MoS2Se4Sn2 [P-3m1, No. 164] was studied in DFT-LDA (remark: doubtful: it includes the strain energy of another functional's geometry), where its formation energy equals -0.36 eV per atom.
Hf3Se5Te [P3m1, No. 156] was studied in r2SCAN+rVV10 (remark: doubtful: it includes the strain energy of another functional's geometry), where its formation energy equals -1.45 eV per atom.
GaInO3 [R3c, No. 161] was studied in MACE-MPA-0 (machine-learned potential), where its formation energy equals -1.83 eV per atom.
MoTaSi2 [R-3m] was studied in GGA-PBE, where its formation energy equals 0.11 eV per atom.
MoNbSe6Sn [P3m1, No. 156] was studied in rev-vdW-DF2, where its formation energy equals -0.47 eV per atom.
CrF12HfZr2 [R-3m, No. 166] was studied in GGA-PBEsol, where its formation energy equals -3.23 eV per atom.
HfSi4TaV2 [Pmmm, No. 47] was studied in MACE-MPA-0 (machine-learned potential), where its formation energy equals -0.27 eV per atom.
Within GGA-PBE, CuCdZn2O4 [Pm] is found to have a formation energy of -1.02 eV per atom.
S5Se3W4 [P3m1, No. 156] was studied in DFT-LDA (remark: doubtful: it includes the strain energy of another functional's geometry), where its formation energy equals -0.94 eV per atom.
HfN4SnSr2 [C2/m, No. 12] was studied in revPBE, where its formation energy equals -0.88 eV per atom.
C3Ge2Si3Sn2 [P3m1, No. 156] was studied in rev-vdW-DF2, where its formation energy equals 0.33 eV per atom.
HgPbS2 [R-3m, No. 166] was studied in GGA-PBE, where its formation energy equals -0.24 eV per atom.